Computed values

When an Ag atom occupying a Si lattice site (Ag$_\text{Si}$) in α-quartz silicon dioxide (charge -2, spin 1/2, about C2 symmetry, nucleus: Si with 4 O at 1.59 to 1.62 Å, 6.23 Å from the atom with the most spin, mean of 2 alike) is calculated with HSE, the net spin within the atom's Voronoi cell is 0.000 electrons.
When a pair made of a N interstitial and Sn on a lattice site (N$_\text{i}$–Sn$_\text{Si}$) in silicon-I (charge 0, spin 1/2, about Cs symmetry, nucleus: Si with 4 Si at 2.33 to 2.36 Å, 3.75 Å from the atom with the most spin, mean of 2 alike) is calculated with DD-PBE0 on HSE06 geometries (remark: sensitive to the k-mesh), the net spin within the atom's Voronoi cell is 0.029 electrons.
We ran PBEsol on HSE06 geometries on P on Si's site next to a vacancy of Si in 4H-SiC [P63mc] (4H polytype, charge -1, spin 1, on the hexagonal site of Si and the quasi-cubic site of Si, about Cs symmetry, nucleus: Si with 4 C at 1.82 to 1.92 Å, 3.68 Å from the atom with the most spin) and found that its net spin within the atom's Voronoi cell is 0.007 electrons.
We ran HSE on an O monovacancy (V$_\text{O}$) in HfZrO$_{4}$ (HZO) [Pc, no. 7] (polar orthorhombic phase, Hf and Zr in alternate (001) planes, charge -1, spin 1/2, on the O site with 2 Hf and 2 Zr at a mean 2.19 Å, about C1 symmetry, nucleus: Zr with 6 O at 2.10 to 2.26 Å, 3.33 Å from the atom with the most spin) and found that its net spin within the atom's Voronoi cell is 0.198 electrons, its l = 0 projected spin population in the atom's PAW sphere is 0.012 electrons, its PAW-sphere p spin population of the atom is 0.001 electrons, its d contribution to the site's PAW-sphere spin magnetisation is 0.116 electrons and its f component of the site's PAW-sphere spin magnetisation is 0.001 electrons.
When an O monovacancy (V$_\text{O}$) in bixbyite yttria (charge -1, spin 1/2, about C1 symmetry, nucleus: O with 4 Y at 2.21 to 2.29 Å, 4.54 Å from the atom with the most spin) is calculated with r2SCAN on HSE06 geometries, the net spin within the atom's Voronoi cell is 0.048 electrons.
We ran PBEsol on HSE06 geometries on a pair made of a H interstitial and an O monovacancy (H$_\text{i}$–V$_\text{O}$) in monoclinic zirconium dioxide [P2$_{1}$/c, no. 14] (charge -2, spin 1/2, on the O site with 4 Zr at a mean 2.21 Å, about C1 symmetry, nucleus: Zr with 1 H at 2.07 Å and 6 O at 2.07 to 2.31 Å, 3.27 Å from the atom with the most spin) and found that its net spin within the atom's Voronoi cell is 0.100 electrons.
When a Fe interstitial (Fe$_\text{i}$) in β-silicon nitride (charge -2, spin 1, about Cs symmetry, nucleus: Si with 4 N at 1.71 to 1.74 Å, 3.69 Å from the atom with the most spin, mean of 2 alike) is calculated with DD-PBE0 on HSE06 geometries, the net spin within the atom's Voronoi cell is -0.003 electrons.
We ran r2SCAN on HSE06 geometries on a pair made of a Ga monovacancy and a Si atom occupying a Ga lattice site (V$_\text{Ga}$–Si$_\text{Ga}$) in InGaZnO$_{4}$ (IGZO) [P2/m, no. 10] (Ga and Zn ordered in rows, charge -1, spin 1/2, about C1 symmetry, nucleus: O with 2 Ga at 1.89 to 2.20 Å and 2 Zn at 1.98 to 1.99 Å, 2.55 Å from the atom with the most spin) (remark: this charge is never the stable one) and found that its net spin within the atom's Voronoi cell is 0.093 electrons.
We ran PBEsol on HSE06 geometries on In on Hf's site next to a vacancy of O in monoclinic HfO2 [P21/c] (charge +2, spin 1/2, on the O site with 3 Hf at a mean 2.08 Å, about C1 symmetry, nucleus: Hf with 7 O at 2.03 to 2.23 Å, 2.19 Å from the atom with the most spin) and found that its net spin within the atom's Voronoi cell is -0.008 electrons.
When an As antisite on the Ga site (As$_\text{Ga}$) in ZB gallium(III) arsenide (charge +1, spin 1/2, about Td symmetry, nucleus: Ga with 4 As at 2.44 to 2.47 Å, 2.47 Å from the atom with the most spin, mean of 12 alike) is calculated with DD-PBE0 on HSE06 geometries, the net spin within the atom's Voronoi cell is 0.007 electrons.
We ran r2SCAN on HSE06 geometries on a pair made of a Sn monovacancy and a F atom occupying an O lattice site (V$_\text{Sn}$–F$_\text{O}$) in tetragonal rutile stannic oxide (charge -2, spin 1/2, about C1 symmetry, nucleus: Sn with 6 O at 1.93 to 2.12 Å, 2.1 Å from the atom with the most spin) and found that its net spin within the atom's Voronoi cell is -0.006 electrons.
We ran HSE on a Cl atom occupying a N lattice site (Cl$_\text{N}$) in w-aluminum nitride (charge -1, spin 1/2, about Cs symmetry, nucleus: Al with 4 N at 1.92 to 2.03 Å, 2.69 Å from the atom with the most spin) and found that its net spin within the atom's Voronoi cell is -0.008 electrons, its l = 0 projected spin population in the atom's PAW sphere is -0.003 electrons and its PAW-sphere p spin population of the atom is -0.007 electrons.
We ran r2SCAN on HSE06 geometries on a pair made of a Si monovacancy and a B atom occupying a Si lattice site (V$_\text{Si}$–B$_\text{Si}$) in zinc-blende SiGe (an ordered alloy, charge 0, spin 1/2, about Cs symmetry, nucleus: Si with 4 Ge at 2.40 to 2.41 Å, 2.41 Å from the atom with the most spin, mean of 2 alike) and found that its net spin within the atom's Voronoi cell is 0.042 electrons.